{"formula": "InGaZnO₄ in a low-density amorphous state at 5.24 g/cm³", "case": "O atom (bonded to 1 In and 2 Zn at 1.87 to 2.00 Å), sample 3, generated by quenching, no defect introduced", "xc": "HSE06 on r²SCAN geometries", "remark": "such values missed their lab check; a learned potential made the glass", "¹⁷O NMR quadrupolar coupling parameter C_Q [MHz]": 5.38}